We ran r2SCAN meta-GGA on a (210)-oriented ScCuSi surface (space group Pnma) and found that its surface energy is 1.50 J/m².
When a (310)-oriented K₂NaOBr surface (space group P4/mmm) is calculated with r2SCAN meta-GGA, the surface energy is 0.34 J/m².
When the (101) surface of C11H15BF2 (space group P-1) is calculated with r2SCAN+rVV10, the surface energy is 0.12 J/m².
We ran r2SCAN+rVV10 on a (210)-oriented P₄O₇Se surface (space group P2₁/c) and found that its surface energy is 0.18 J/m².
When a (331)-oriented Heusler Co₂TiGe surface is calculated with r2SCAN meta-GGA, the surface energy is 2.40 J/m².
When a (011)-oriented BaIn₂ surface (space group Imma) is calculated with r2SCAN meta-GGA, the surface energy is 0.48 J/m².
When a (111)-oriented Cs₂TiS₃ surface (space group Cmcm) is calculated with r2SCAN meta-GGA, the surface energy is 0.20 J/m².
We ran r2SCAN+rVV10 on a (100)-oriented alpha-germanium(II) selenide surface and found that its surface energy is 0.25 J/m².